First-principles data

orthorhombic diantimony triselenide, B at the Se position ($\mathrm{B_{Se}}$), on the 4c site with 5 Sb neighbours at a mean 3.00 Å | HSE06 hybrid DFT | distance between B and its nearest neighbor Se in the +5 charge state 1.90 Å | B off-site displacement, q = +5 3.18 Å | distance between B and its nearest neighbor Se in the +3 charge state 2.03 Å | B off-site displacement, q = +3 2.52 Å | distance between B and its nearest neighbor Se in the +1 charge state 2.02 Å | B off-site displacement, q = +1 2.94 Å
cristobalite-like GeSe2 [I-42d], interstitial B | DD-RSH-CAM | distance between B and its nearest neighbor Se in the -3 charge state 1.99 Å
rock-salt lead monoselenide, B interstitial ($\mathrm{B_{i}}$) | DD-RSH-CAM | distance between B and its nearest neighbor Se in the +3 charge state 2.11 Å | distance between B and its nearest neighbor Se in the +1 charge state 2.06 Å